Calculated properties

| Compound | Symmetry | Case | Functional | Remark | Result | observed |
|---|---|---|---|---|---|---|
| tetragonal YAuO (100) | #129 | 9.5 Å film | MACE-MPA-0 (machine-learned potential) | - | surface energy 0.93 J/m² | - |
| Fe₃Pt₂Pd | - | (101)-cut slab, about 10 Å thick ({301} on the underlying tetragonal axes), with Co for the outermost Pt | HSE06 | - | workfunction 4.17 eV | - |
| monoclinic Zr₁₀CrSb₄As | #5 | As_{Sb}⁰ center, 32-atom cell, from the pure elements | MACE-MPA-0 (machine-learned potential) | - | ΔE_f -0.43 eV | - |
| orthorhombic MoSSe | #59 | freestanding sheet, 1 layer | HSE06+BSE | - | binding energy of the lowest Q = 0 exciton 0.519 eV; energy of the lowest optically active exciton 1.618 eV | - |
| MgMnGe | P4/nmm | (100) surface, 3.8 Å film | PBEsol | - | D(E) averaged from about 0.2 eV below to about 0.2 eV above E_F 0.748 states/eV per atom; spin polarization near the Fermi level -25.41 %; largest atomic spin magnetic moment 2.781 μ_B | - |
| CuAlSTe | Cc | - | PET-OMat-S (machine-learned potential) | - | average volume per atom 22.9 A^3/atom | - |
| cubic Co₃Ni (111) | #221 | 8.0 Å film | LDA | - | magnetization M 1.38 μ_B/atom | - |
| triclinic ordered In₀.₇₅Ga₀.₂₅P₀.₂₅Sb₀.₇₅ | #1 | Ga_{Sb}⁰ center (next to 4 In), 32-atom cell, from the pure elements | OFR2 | doubtful: it includes the strain energy of another functional's geometry | ΔE_f 1.46 eV | - |
| tetragonal YCuOSe (100) | #129 | 9.6 Å film | HSE06 | - | calculated min. direct gap 1.666 eV | bulk YCuOSe (tetragonal, P4/nmm): optical gap 2.58 eV (powder, direct, diffuse reflection) |
| cubic IrCo₂Ga | #216 | - | PBEsol+SOC | - | D(E) averaged from about 0.2 eV below to about 0.2 eV above E_F 1.206 states/eV per atom; largest atomic spin magnetic moment 1.722 μ_B; highest atom-resolved orbital moment m_L in absolute value 0.098 μ_B | - |
| ordered W₀.₄Mo₀.₆S₁.₈Se₀.₂ | - | freestanding sheet | TASK | doubtful | electron affinity 3.97 eV | - |
| cubic Ag₇Al | #225 | Alᵢ⁰ center, 32-atom cell, Al-rich | HSE06 | doubtful: it includes the strain energy of another functional's geometry | ΔE_f 1.87 eV | - |